Calculated properties

Within GGA-PBE, W2AgPt [No. 25] is found to have an electronic density of states near the Fermi level (within about 0.2 eV) of 0.548 states/eV per atom and an average vF of 3.978 10⁵ m/s.